Formula & Symmetry & System & Functional & Result & experiment \\
\hline
trigonal molybdenum ruthenium nickel silicide (Mo$_{3}$RuNi$_{2}$Si$_{3}$) & No. 156 & +1% biaxial (0001) strain at constant perpendicular cell length & PBE & density of states within about 0.2 eV of the Fermi energy 0.300 states/eV per atom; strain energy 3.790 meV/atom; avg. in-plane stress (+ = tension) 4.196 GPa & - \\
Ga5YN6 & Cm & - & PET-OMat-S (machine-learned potential) & modulus of rigidity (Hill average) 70.57 GPa; Hill-averaged Young's modulus 182.5 GPa; Poisson's ratio (Hill) 0.293; longitudinal sound velocity v$_{l}$ (polycrystalline) 6.538 km/s; polycrystalline shear wave velocity 3.536 km/s; elastic Debye temperature θ$_{D}$ 502.4 K & - \\
tetragonal molybdenum nitride (Mo$_{2}$N) & No. 141 & +2% equibiaxial strain in (110) & PBE & unit-cell parameter a 4.261 angstrom; cell length c 8.176 angstrom; mass density 9.217 g/cc; mean nearest-neighbour distance 2.113 angstrom; distance from molybdenum to the closest atom in its first coordination shell 2.113 angstrom; longest Mo–X distance (X = first-shell neighbor) 2.132 angstrom & unstrained Mo2N (β, tetragonal, I41/amd): a = 4.204 Å, density 9.3 g/cm³ \\
cubic Al-Zn compound Al$_{3}$Zn & No. 221 & - & PBE & mass density 3.738 g/cc; mean nearest-neighbour distance 2.843 angstrom; unit-cell parameter a 4.021 angstrom; average nearest-neighbor distance at the 12-coordinate Al site 2.843 angstrom & - \\